Relaxed structures from a DFT study of a neutral Si atom on Ga's site in clean GaAs(001)-c(4×4)β, strained by −3.0% in its plane

They can include metastable forms and reference structures, such as a clean host or a free molecule. Learned potentials proposed many of the starting structures, and made any amorphous part.

A slab (As62Ga47H12Si), relaxed in r2SCAN+rVV10 with the first 28 atoms held:
122
Lattice="10.9565 0 0 0 10.9565 0 0 0 32.5" pbc="T T F"
H 3.302 0.563 6
H 8.78 0.563 6
H 4.915 2.176 6
H 10.394 2.176 6
H 0.563 3.302 6
H 6.041 3.302 6
H 3.302 6.041 6
H 8.78 6.041 6
H 4.915 7.654 6
H 10.394 7.654 6
H 0.563 8.78 6
H 6.041 8.78 6
As 4.109 1.37 7.02
As 9.587 1.37 7.02
As 1.37 4.109 7.02
As 6.848 4.109 7.02
As 4.109 6.848 7.02
As 9.587 6.848 7.02
As 1.37 9.587 7.02
As 6.848 9.587 7.02
Ga 0 0 8.461
Ga 5.478 0 8.461
Ga 2.739 2.739 8.461
Ga 8.217 2.739 8.461
Ga 0 5.478 8.461
Ga 5.478 5.478 8.461
Ga 2.739 8.217 8.461
Ga 8.217 8.217 8.461
As 1.384 1.33 9.907
As 6.861 1.33 9.912
As 4.069 4.122 9.913
As 9.547 4.123 9.909
As 1.383 6.808 9.912
As 6.863 6.807 9.907
As 4.068 9.602 9.908
As 9.548 9.601 9.913
Ga 5.437 2.697 11.326
Ga 10.917 2.698 11.316
Ga 5.439 8.176 11.313
Ga 10.918 8.178 11.326
Ga 2.662 5.402 11.401
Ga 8.14 5.402 11.395
Ga 2.661 10.881 11.395
Ga 8.141 10.88 11.401
As 4.059 1.322 12.788
As 9.547 1.328 12.783
As 1.295 4.032 12.828
As 6.779 4.039 12.831
As 4.068 6.807 12.781
As 9.54 6.8 12.786
As 1.301 9.52 12.833
As 6.771 9.511 12.826
Ga 2.687 2.672 14.259
Ga 8.18 2.68 14.255
Ga 5.416 5.438 14.253
Ga 10.888 5.425 14.255
Ga 2.706 8.162 14.254
Ga 8.167 8.153 14.254
Ga 5.406 10.899 14.254
Ga 10.896 10.918 14.259
As 1.318 1.311 15.722
As 6.8 1.303 15.68
As 4.046 4.065 15.693
As 9.529 4.057 15.722
As 1.327 6.786 15.68
As 6.797 6.789 15.712
As 4.051 9.535 15.728
As 9.522 9.54 15.693
Ga 5.426 2.676 17.108
Ga 2.674 5.425 17.149
Ga 10.914 8.165 17.108
Ga 8.153 10.903 17.149
Ga 10.904 2.686 17.174
Ga 8.155 5.423 17.175
Ga 5.433 8.158 17.17
Ga 2.677 10.9 17.188
As 4.07 1.345 18.59
As 9.518 1.303 18.608
As 6.778 4.02 18.59
As 1.324 4.066 18.615
As 4.044 6.783 18.61
As 9.564 6.807 18.582
As 1.282 9.513 18.598
As 6.801 9.54 18.618
Ga 5.364 5.335 20.033
Ga 2.66 8.156 20.047
Ga 8.253 8.218 20.034
Ga 5.424 10.927 20.047
Ga 2.708 2.706 20.064
Ga 8.133 2.661 20.058
Ga 10.921 5.455 20.057
Ga 10.874 10.878 20.064
As 1.308 1.318 21.42
As 6.829 6.757 21.351
As 3.969 9.615 21.437
As 9.575 4.01 21.483
As 6.796 1.301 21.553
As 4.037 4.045 21.607
As 1.327 6.786 21.554
As 9.539 9.547 21.61
Si 8.174 5.412 22.718
Ga 5.402 8.184 22.685
Ga 2.615 0.01 22.996
Ga 5.314 2.52 23.038
Ga 0.017 2.611 23
Ga 0.107 8.266 23.04
Ga 8.263 0.096 23.079
Ga 2.53 5.316 23.078
As 6.907 4.149 24.237
As 9.438 6.675 24.24
As 4.106 6.917 24.253
As 6.662 9.481 24.256
As 9.789 1.214 24.592
As 3.815 1.412 24.593
As 1.421 3.786 24.593
As 1.22 9.761 24.594
As 8.648 3.134 25.678
As 10.457 4.934 25.675
As 5.863 5.942 25.673
As 7.641 7.725 25.672
As 3.136 8.629 25.729
As 4.952 10.451 25.728

A slab (As62Ga47H12Si, net moment 1 μB), relaxed in r2SCAN+rVV10 with the first 28 atoms held:
122
Lattice="10.9565 0 0 0 10.9565 0 0 0 32.5" pbc="T T F"
H 3.302 0.563 6
H 8.78 0.563 6
H 4.915 2.176 6
H 10.394 2.176 6
H 0.563 3.302 6
H 6.041 3.302 6
H 3.302 6.041 6
H 8.78 6.041 6
H 4.915 7.654 6
H 10.394 7.654 6
H 0.563 8.78 6
H 6.041 8.78 6
As 4.109 1.37 7.02
As 9.587 1.37 7.02
As 1.37 4.109 7.02
As 6.848 4.109 7.02
As 4.109 6.848 7.02
As 9.587 6.848 7.02
As 1.37 9.587 7.02
As 6.848 9.587 7.02
Ga 0 0 8.461
Ga 5.478 0 8.461
Ga 2.739 2.739 8.461
Ga 8.217 2.739 8.461
Ga 0 5.478 8.461
Ga 5.478 5.478 8.461
Ga 2.739 8.217 8.461
Ga 8.217 8.217 8.461
As 1.383 1.33 9.908
As 6.862 1.33 9.911
As 4.07 4.122 9.914
As 9.547 4.123 9.907
As 1.384 6.808 9.912
As 6.862 6.808 9.906
As 4.068 9.602 9.907
As 9.548 9.601 9.914
Ga 5.439 2.696 11.327
Ga 10.916 2.699 11.317
Ga 5.437 8.177 11.315
Ga 10.918 8.176 11.327
Ga 2.662 5.401 11.402
Ga 8.14 5.402 11.391
Ga 2.661 10.879 11.393
Ga 8.14 10.882 11.402
As 4.06 1.318 12.786
As 9.545 1.33 12.786
As 1.293 4.034 12.831
As 6.782 4.04 12.83
As 4.068 6.808 12.784
As 9.538 6.798 12.783
As 1.303 9.519 12.832
As 6.771 9.512 12.827
Ga 2.688 2.668 14.253
Ga 8.185 2.689 14.26
Ga 5.42 5.437 14.252
Ga 10.882 5.426 14.257
Ga 2.704 8.161 14.259
Ga 8.167 8.15 14.25
Ga 5.404 10.897 14.257
Ga 10.897 10.917 14.256
As 1.317 1.312 15.717
As 6.795 1.312 15.676
As 4.045 4.061 15.685
As 9.535 4.059 15.737
As 1.315 6.792 15.683
As 6.801 6.787 15.713
As 4.053 9.53 15.735
As 9.526 9.535 15.687
Ga 5.425 2.685 17.111
Ga 2.663 5.415 17.131
Ga 10.906 8.167 17.125
Ga 8.156 10.907 17.124
Ga 10.919 2.685 17.187
Ga 8.162 5.436 17.188
Ga 5.434 8.144 17.177
Ga 2.67 10.897 17.183
As 9.523 1.289 18.594
As 4.056 1.351 18.586
As 6.771 4.032 18.591
As 1.341 4.068 18.632
As 4.02 6.761 18.596
As 9.571 6.81 18.61
As 1.28 9.522 18.61
As 6.817 9.545 18.592
Ga 8.177 2.693 20.025
Ga 5.363 5.356 20.038
Ga 2.648 8.134 20.039
Ga 8.235 8.227 20.044
Ga 5.403 10.9 20.001
Ga 2.704 2.689 20.094
Ga 10.918 5.431 20.086
Ga 10.879 10.894 20.082
As 6.785 6.794 21.316
As 3.971 9.593 21.412
As 1.284 1.347 21.474
As 6.791 1.302 21.477
As 9.566 4.008 21.478
As 1.347 6.771 21.578
As 9.555 9.552 21.622
As 4.065 4.013 21.672
Ga 8.063 5.373 22.746
Ga 5.398 8.171 22.673
Ga 2.639 10.944 22.933
Ga 8.281 0.15 23.046
Si 5.463 2.554 22.963
Ga 10.919 2.682 23.023
Ga 0.12 8.255 23.085
Ga 2.538 5.339 23.17
As 9.376 6.753 24.236
As 6.716 9.512 24.179
As 6.687 4.139 24.305
As 4.158 6.954 24.333
As 3.972 1.412 24.412
As 9.694 1.308 24.617
As 1.293 9.781 24.59
As 1.264 3.922 24.68
As 8.482 3.152 25.701
As 3.199 8.711 25.744
As 5.055 10.518 25.675
As 10.28 5.028 25.752
As 7.691 7.896 25.751
As 5.84 6.292 25.987

A slab (As62Ga47H12Si), relaxed in r2SCAN+rVV10 with the first 28 atoms held:
122
Lattice="10.9565 0 0 0 10.9565 0 0 0 32.5" pbc="T T F"
H 3.302 0.563 6
H 8.78 0.563 6
H 4.915 2.176 6
H 10.394 2.176 6
H 0.563 3.302 6
H 6.041 3.302 6
H 3.302 6.041 6
H 8.78 6.041 6
H 4.915 7.654 6
H 10.394 7.654 6
H 0.563 8.78 6
H 6.041 8.78 6
As 4.109 1.37 7.02
As 9.587 1.37 7.02
As 1.37 4.109 7.02
As 6.848 4.109 7.02
As 4.109 6.848 7.02
As 9.587 6.848 7.02
As 1.37 9.587 7.02
As 6.848 9.587 7.02
Ga 0 0 8.461
Ga 5.478 0 8.461
Ga 2.739 2.739 8.461
Ga 8.217 2.739 8.461
Ga 0 5.478 8.461
Ga 5.478 5.478 8.461
Ga 2.739 8.217 8.461
Ga 8.217 8.217 8.461
As 1.385 1.329 9.907
As 6.862 1.33 9.912
As 4.069 4.123 9.913
As 9.548 4.122 9.908
As 1.383 6.808 9.912
As 6.862 6.808 9.907
As 4.068 9.602 9.908
As 9.547 9.601 9.913
Ga 5.439 2.699 11.326
Ga 10.918 2.697 11.317
Ga 5.438 8.177 11.314
Ga 10.916 8.176 11.326
Ga 2.662 5.402 11.401
Ga 8.14 5.402 11.392
Ga 2.662 10.881 11.396
Ga 8.141 10.881 11.401
As 4.061 1.323 12.787
As 9.547 1.327 12.785
As 1.295 4.032 12.83
As 6.781 4.042 12.83
As 4.068 6.807 12.782
As 9.537 6.798 12.785
As 1.299 9.518 12.832
As 6.772 9.511 12.827
Ga 2.691 2.673 14.26
Ga 8.183 2.685 14.254
Ga 5.42 5.441 14.254
Ga 10.883 5.422 14.254
Ga 8.164 8.148 14.255
Ga 2.701 8.159 14.254
Ga 5.409 10.904 14.254
Ga 10.895 10.914 14.259
As 1.318 1.311 15.718
As 6.804 1.309 15.679
As 4.054 4.065 15.692
As 9.529 4.058 15.728
As 1.32 6.782 15.679
As 6.796 6.79 15.721
As 4.047 9.539 15.721
As 9.522 9.532 15.692
Ga 5.44 2.688 17.114
Ga 2.674 5.42 17.141
Ga 10.903 8.15 17.114
Ga 8.157 10.904 17.141
Ga 10.908 2.682 17.175
Ga 8.155 5.423 17.186
Ga 5.423 8.167 17.168
Ga 2.676 10.901 17.182
As 4.072 1.348 18.583
As 9.528 1.29 18.606
As 6.783 4.023 18.608
As 1.338 4.056 18.613
As 4.026 6.793 18.6
As 9.561 6.801 18.601
As 1.279 9.511 18.592
As 6.792 9.558 18.608
Ga 5.44 0.006 20.047
Ga 5.364 5.373 20.024
Ga 2.625 8.141 20.049
Ga 8.215 8.217 20.025
Ga 2.736 2.712 20.069
Ga 8.166 2.66 20.061
Ga 10.921 5.421 20.06
Ga 10.868 10.851 20.069
As 6.792 6.792 21.327
As 1.331 1.295 21.443
As 3.979 9.606 21.434
As 9.626 3.959 21.464
As 6.802 1.32 21.564
As 4.038 4.077 21.605
As 1.308 6.78 21.564
As 9.507 9.547 21.607
Ga 8.181 5.404 22.703
Ga 5.419 8.166 22.718
Si 2.647 10.937 22.877
Ga 0.013 2.614 23.032
Ga 5.334 2.574 23.034
Ga 0.054 8.247 23.034
Ga 8.252 0.102 23.096
Ga 2.525 5.327 23.096
As 6.892 4.127 24.288
As 9.459 6.69 24.29
As 4.128 6.895 24.287
As 6.686 9.458 24.29
As 3.738 1.361 24.443
As 1.272 9.838 24.444
As 9.767 1.224 24.617
As 1.409 3.808 24.618
As 8.627 3.139 25.741
As 10.449 4.955 25.738
As 5.891 5.894 25.727
As 7.69 7.694 25.726
As 3.123 8.668 25.676
As 4.914 10.464 25.675

A slab (As62Ga47H12Si), relaxed in r2SCAN+rVV10 with the first 28 atoms held:
122
Lattice="10.9565 0 0 0 10.9565 0 0 0 32.5" pbc="T T F"
H 3.302 0.563 6
H 8.78 0.563 6
H 4.915 2.176 6
H 10.394 2.176 6
H 0.563 3.302 6
H 6.041 3.302 6
H 3.302 6.041 6
H 8.78 6.041 6
H 4.915 7.654 6
H 10.394 7.654 6
H 0.563 8.78 6
H 6.041 8.78 6
As 4.109 1.37 7.02
As 9.587 1.37 7.02
As 1.37 4.109 7.02
As 6.848 4.109 7.02
As 4.109 6.848 7.02
As 9.587 6.848 7.02
As 1.37 9.587 7.02
As 6.848 9.587 7.02
Ga 0 0 8.461
Ga 5.478 0 8.461
Ga 2.739 2.739 8.461
Ga 8.217 2.739 8.461
Ga 0 5.478 8.461
Ga 5.478 5.478 8.461
Ga 2.739 8.217 8.461
Ga 8.217 8.217 8.461
As 1.384 1.33 9.908
As 6.862 1.33 9.912
As 4.068 4.121 9.914
As 9.549 4.122 9.907
As 1.383 6.808 9.912
As 6.863 6.809 9.907
As 4.068 9.602 9.907
As 9.547 9.6 9.914
Ga 5.436 2.694 11.327
Ga 10.916 2.698 11.317
Ga 5.44 8.181 11.315
Ga 10.918 8.176 11.327
Ga 2.658 5.399 11.402
Ga 8.144 5.404 11.391
Ga 2.662 10.88 11.393
Ga 8.14 10.881 11.402
As 4.06 1.316 12.79
As 9.546 1.328 12.785
As 1.289 4.033 12.835
As 6.781 4.042 12.822
As 4.068 6.807 12.776
As 9.543 6.796 12.788
As 1.302 9.519 12.83
As 6.77 9.516 12.832
Ga 8.179 2.687 14.249
Ga 5.421 5.44 14.243
Ga 2.707 8.16 14.249
Ga 8.171 8.153 14.249
Ga 2.683 2.664 14.256
Ga 10.884 5.423 14.271
Ga 5.405 10.902 14.27
Ga 10.898 10.916 14.258
As 1.316 1.308 15.722
As 6.798 1.325 15.685
As 4.054 4.062 15.676
As 9.515 4.055 15.736
As 1.334 6.79 15.684
As 6.797 6.789 15.708
As 4.048 9.522 15.736
As 9.526 9.534 15.688
Ga 5.407 2.684 17.12
Ga 2.678 5.401 17.132
Ga 10.914 8.161 17.115
Ga 8.155 10.907 17.127
Ga 10.9 2.68 17.178
Ga 8.154 5.446 17.188
Ga 5.453 8.16 17.178
Ga 2.674 10.893 17.188
As 4.073 1.332 18.587
As 9.505 1.295 18.593
As 6.756 4.044 18.636
As 1.328 4.069 18.596
As 4.048 6.759 18.629
As 9.573 6.804 18.593
As 1.291 9.501 18.6
As 6.8 9.568 18.602
Ga 2.71 2.706 20.037
Si 5.372 5.373 20.019
Ga 8.227 8.223 20.007
Ga 8.161 2.647 20.094
Ga 10.929 5.432 20.066
Ga 2.651 8.158 20.094
Ga 5.429 10.933 20.066
Ga 10.871 10.873 20.071
As 6.765 6.762 21.285
As 1.323 1.321 21.409
As 9.622 3.973 21.452
As 4.081 4.081 21.546
As 3.97 9.624 21.452
As 6.797 1.303 21.571
As 1.304 6.795 21.571
As 9.528 9.528 21.606
Ga 8.164 5.381 22.69
Ga 5.383 8.166 22.685
Ga 2.612 0.022 22.99
Ga 0.024 2.614 22.987
Ga 8.268 0.083 23.092
Ga 5.353 2.552 23.077
Ga 2.552 5.351 23.077
Ga 0.084 8.268 23.092
As 9.437 6.694 24.249
As 6.693 9.437 24.248
As 6.9 4.132 24.292
As 4.133 6.901 24.286
As 9.795 1.221 24.587
As 3.796 1.442 24.564
As 1.443 3.794 24.564
As 1.221 9.793 24.59
As 8.657 3.143 25.713
As 10.463 4.965 25.674
As 5.898 5.902 25.721
As 7.695 7.698 25.709
As 3.145 8.654 25.713
As 4.966 10.461 25.674

A slab (As62Ga47H12Si), relaxed in r2SCAN+rVV10 with the first 28 atoms held:
122
Lattice="10.9565 0 0 0 10.9565 0 0 0 32.5" pbc="T T F"
H 3.302 0.563 6
H 8.78 0.563 6
H 4.915 2.176 6
H 10.394 2.176 6
H 0.563 3.302 6
H 6.041 3.302 6
H 3.302 6.041 6
H 8.78 6.041 6
H 4.915 7.654 6
H 10.394 7.654 6
H 0.563 8.78 6
H 6.041 8.78 6
As 4.109 1.37 7.02
As 9.587 1.37 7.02
As 1.37 4.109 7.02
As 6.848 4.109 7.02
As 4.109 6.848 7.02
As 9.587 6.848 7.02
As 1.37 9.587 7.02
As 6.848 9.587 7.02
Ga 0 0 8.461
Ga 5.478 0 8.461
Ga 2.739 2.739 8.461
Ga 8.217 2.739 8.461
Ga 0 5.478 8.461
Ga 5.478 5.478 8.461
Ga 2.739 8.217 8.461
Ga 8.217 8.217 8.461
As 1.384 1.33 9.906
As 6.86 1.329 9.914
As 4.069 4.122 9.912
As 9.549 4.123 9.909
As 1.383 6.808 9.914
As 6.862 6.809 9.905
As 4.069 9.602 9.909
As 9.547 9.601 9.912
Ga 5.434 2.696 11.327
Ga 10.922 2.699 11.317
Ga 5.439 8.176 11.315
Ga 10.916 8.178 11.327
Ga 2.663 5.401 11.402
Ga 8.142 5.406 11.391
Ga 2.66 10.881 11.393
Ga 8.138 10.876 11.403
As 4.053 1.323 12.79
As 9.547 1.327 12.778
As 1.301 4.03 12.834
As 6.781 4.042 12.823
As 4.069 6.807 12.782
As 9.535 6.804 12.788
As 1.3 9.521 12.831
As 6.773 9.504 12.833
Ga 8.183 2.686 14.243
Ga 5.423 5.437 14.25
Ga 10.889 5.428 14.248
Ga 2.689 2.671 14.276
Ga 8.165 8.148 14.271
Ga 2.705 8.164 14.252
Ga 5.398 10.894 14.25
Ga 10.894 10.919 14.255
As 1.304 1.309 15.731
As 6.798 1.311 15.66
As 4.067 4.064 15.699
As 9.531 4.056 15.715
As 1.321 6.791 15.672
As 6.795 6.774 15.73
As 4.047 9.534 15.728
As 9.526 9.548 15.699
Ga 5.436 2.657 17.118
Ga 2.677 5.429 17.127
Ga 10.913 8.163 17.114
Ga 8.128 10.907 17.132
Ga 10.907 2.708 17.183
Ga 8.182 5.419 17.188
Ga 5.425 8.154 17.174
Ga 2.67 10.897 17.19
As 4.06 1.348 18.586
As 9.493 1.309 18.627
As 6.804 3.997 18.634
As 1.35 4.069 18.601
As 4.032 6.771 18.596
As 9.564 6.814 18.592
As 1.271 9.52 18.601
As 6.802 9.546 18.599
Si 8.159 2.656 20.042
Ga 10.927 5.432 20.038
Ga 8.227 8.221 20.037
Ga 5.425 10.931 20.025
Ga 2.717 2.714 20.078
Ga 5.356 5.364 20.064
Ga 2.654 8.151 20.058
Ga 10.873 10.865 20.106
As 6.792 6.799 21.324
As 1.327 1.31 21.419
As 9.571 3.943 21.403
As 3.98 9.621 21.432
As 6.83 1.343 21.502
As 4.043 4.051 21.623
As 1.307 6.782 21.559
As 9.537 9.522 21.622
Ga 8.145 5.393 22.695
Ga 5.399 8.182 22.689
Ga 2.629 0 22.984
Ga 0 2.583 22.975
Ga 8.279 0.093 23.079
Ga 5.362 2.572 23.077
Ga 2.537 5.339 23.094
Ga 0.1 8.248 23.095
As 6.909 4.129 24.308
As 9.468 6.659 24.252
As 4.122 6.919 24.278
As 6.677 9.477 24.251
As 9.788 1.212 24.595
As 3.846 1.396 24.553
As 1.378 3.8 24.557
As 1.228 9.788 24.587
As 8.65 3.125 25.732
As 10.456 4.943 25.721
As 5.893 5.929 25.707
As 7.708 7.71 25.672
As 3.139 8.65 25.728
As 4.964 10.46 25.721

A slab (As62Ga47H12Si), relaxed in r2SCAN+rVV10 with the first 28 atoms held:
122
Lattice="10.9565 0 0 0 10.9565 0 0 0 32.5" pbc="T T F"
H 3.302 0.563 6
H 8.78 0.563 6
H 4.915 2.176 6
H 10.394 2.176 6
H 0.563 3.302 6
H 6.041 3.302 6
H 3.302 6.041 6
H 8.78 6.041 6
H 4.915 7.654 6
H 10.394 7.654 6
H 0.563 8.78 6
H 6.041 8.78 6
As 4.109 1.37 7.02
As 9.587 1.37 7.02
As 1.37 4.109 7.02
As 6.848 4.109 7.02
As 4.109 6.848 7.02
As 9.587 6.848 7.02
As 1.37 9.587 7.02
As 6.848 9.587 7.02
Ga 0 0 8.461
Ga 5.478 0 8.461
Ga 2.739 2.739 8.461
Ga 8.217 2.739 8.461
Ga 0 5.478 8.461
Ga 5.478 5.478 8.461
Ga 2.739 8.217 8.461
Ga 8.217 8.217 8.461
As 1.382 1.329 9.908
As 6.862 1.33 9.912
As 4.07 4.124 9.914
As 9.548 4.122 9.907
As 1.384 6.808 9.912
As 6.862 6.808 9.907
As 4.068 9.602 9.907
As 9.548 9.601 9.914
Ga 5.442 2.7 11.327
Ga 10.913 2.696 11.318
Ga 5.438 8.178 11.315
Ga 10.917 8.176 11.327
Ga 2.664 5.405 11.403
Ga 8.141 5.401 11.391
Ga 2.659 10.877 11.393
Ga 8.14 10.881 11.402
As 4.059 1.321 12.779
As 9.541 1.329 12.79
As 1.295 4.032 12.824
As 6.786 4.041 12.833
As 4.067 6.813 12.788
As 9.538 6.798 12.783
As 1.302 9.514 12.835
As 6.771 9.511 12.828
Ga 2.689 2.67 14.249
Ga 10.885 5.421 14.249
Ga 5.402 10.904 14.249
Ga 8.181 2.685 14.27
Ga 5.427 5.446 14.251
Ga 8.166 8.147 14.252
Ga 2.703 8.162 14.27
Ga 10.892 10.911 14.255
As 1.319 1.311 15.71
As 6.782 1.309 15.684
As 4.054 4.061 15.677
As 9.544 4.058 15.736
As 1.317 6.774 15.684
As 6.8 6.792 15.721
As 9.523 9.531 15.688
As 4.051 9.551 15.735
Ga 5.428 2.704 17.121
Ga 2.698 5.421 17.132
Ga 10.907 8.154 17.115
Ga 8.148 10.9 17.126
Ga 10.909 2.66 17.182
Ga 8.163 5.425 17.185
Ga 5.431 8.169 17.174
Ga 2.654 10.902 17.193
As 9.507 1.287 18.59
As 4.048 1.367 18.627
As 1.363 4.045 18.635
As 6.792 4.018 18.598
As 4.023 6.795 18.59
As 9.575 6.794 18.595
As 1.283 9.502 18.597
As 6.791 9.571 18.604
Ga 5.358 5.361 19.997
Ga 8.223 8.22 20.026
Ga 10.871 10.874 20.046
Si 2.701 2.699 20.055
Ga 8.158 2.651 20.065
Ga 10.927 5.437 20.094
Ga 2.655 8.154 20.065
Ga 5.433 10.931 20.094
As 6.783 6.78 21.304
As 1.344 1.342 21.382
As 4.009 4.009 21.547
As 9.6 3.977 21.452
As 3.975 9.602 21.451
As 6.805 1.313 21.572
As 1.314 6.804 21.573
As 9.542 9.543 21.597
Ga 8.162 5.414 22.696
Ga 5.417 8.163 22.69
Ga 2.65 0.016 22.983
Ga 0.018 2.651 22.98
Ga 8.265 0.075 23.087
Ga 5.324 2.517 23.082
Ga 2.516 5.322 23.082
Ga 0.075 8.265 23.087
As 6.878 4.131 24.261
As 9.443 6.688 24.276
As 4.131 6.879 24.255
As 6.688 9.443 24.274
As 9.817 1.208 24.557
As 3.802 1.409 24.597
As 1.41 3.8 24.597
As 1.209 9.814 24.56
As 8.636 3.106 25.678
As 10.433 4.937 25.711
As 5.879 5.884 25.708
As 7.681 7.685 25.719
As 3.109 8.632 25.677
As 4.938 10.431 25.711

A slab (As62Ga47H12Si), relaxed in r2SCAN+rVV10 with the first 28 atoms held:
122
Lattice="10.9565 0 0 0 10.9565 0 0 0 32.5" pbc="T T F"
H 3.302 0.563 6
H 8.78 0.563 6
H 4.915 2.176 6
H 10.394 2.176 6
H 0.563 3.302 6
H 6.041 3.302 6
H 3.302 6.041 6
H 8.78 6.041 6
H 4.915 7.654 6
H 10.394 7.654 6
H 0.563 8.78 6
H 6.041 8.78 6
As 4.109 1.37 7.02
As 9.587 1.37 7.02
As 1.37 4.109 7.02
As 6.848 4.109 7.02
As 4.109 6.848 7.02
As 9.587 6.848 7.02
As 1.37 9.587 7.02
As 6.848 9.587 7.02
Ga 0 0 8.461
Ga 5.478 0 8.461
Ga 2.739 2.739 8.461
Ga 8.217 2.739 8.461
Ga 0 5.478 8.461
Ga 5.478 5.478 8.461
Ga 2.739 8.217 8.461
Ga 8.217 8.217 8.461
As 1.383 1.331 9.906
As 6.864 1.325 9.916
As 4.065 4.125 9.916
As 9.549 4.122 9.904
As 1.388 6.806 9.915
As 6.862 6.809 9.902
As 4.069 9.601 9.907
As 9.545 9.606 9.916
Ga 5.432 2.692 11.321
Ga 10.916 2.699 11.314
Ga 5.44 8.175 11.311
Ga 10.924 8.184 11.321
Ga 2.662 5.402 11.418
Ga 8.14 5.402 11.381
Ga 2.661 10.881 11.39
Ga 8.141 10.88 11.418
As 4.057 1.319 12.783
As 9.549 1.341 12.795
As 1.281 4.03 12.84
As 6.781 4.042 12.815
As 4.083 6.809 12.792
As 9.538 6.799 12.769
As 1.304 9.523 12.829
As 6.77 9.496 12.838
Ga 2.684 2.666 14.259
Ga 8.158 2.689 14.256
Ga 5.424 5.416 14.256
Ga 10.88 5.448 14.255
Ga 8.191 8.145 14.255
Ga 2.71 8.169 14.253
Ga 5.4 10.896 14.253
Ga 10.903 10.922 14.259
As 1.311 1.32 15.722
As 6.797 1.302 15.667
As 4.044 4.062 15.682
As 1.329 6.79 15.666
As 4.059 9.528 15.728
As 9.525 9.543 15.681
As 9.508 4.08 15.759
As 6.822 6.766 15.752
Ga 5.432 2.682 17.095
Ga 2.674 5.426 17.133
Ga 10.909 8.159 17.095
Ga 8.152 10.904 17.133
Ga 10.912 2.679 17.221
Si 8.159 5.422 17.175
Ga 5.426 8.165 17.216
Ga 2.678 10.901 17.199
As 9.533 6.771 18.55
As 9.516 1.274 18.596
As 4.083 1.356 18.589
As 1.354 4.069 18.605
As 6.814 4.053 18.557
As 4.014 6.783 18.599
As 1.272 9.502 18.597
As 6.802 9.571 18.607
Ga 5.365 5.386 20.036
Ga 8.202 8.217 20.036
Ga 2.723 2.707 20.085
Ga 8.184 2.656 20.065
Ga 10.926 5.404 20.066
Ga 2.649 8.158 20.07
Ga 5.424 10.94 20.07
Ga 10.874 10.866 20.085
As 6.793 6.792 21.331
As 1.319 1.31 21.415
As 3.97 9.614 21.442
As 6.79 1.332 21.546
As 9.614 3.971 21.458
As 1.297 6.795 21.547
As 4.066 4.048 21.599
As 9.537 9.52 21.599
Ga 8.176 5.407 22.702
Ga 5.403 8.183 22.7
Ga 2.619 0.008 22.989
Ga 0.022 2.608 22.994
Ga 8.251 0.087 23.071
Ga 5.335 2.544 23.094
Ga 2.541 5.333 23.071
Ga 0.085 8.251 23.094
As 6.907 4.127 24.281
As 9.458 6.677 24.278
As 4.122 6.904 24.273
As 6.681 9.464 24.273
As 9.781 1.211 24.575
As 3.801 1.409 24.581
As 1.417 3.805 24.577
As 1.219 9.784 24.583
As 8.642 3.128 25.715
As 10.457 4.945 25.715
As 5.897 5.89 25.705
As 7.697 7.689 25.704
As 3.13 8.638 25.715
As 4.947 10.455 25.715
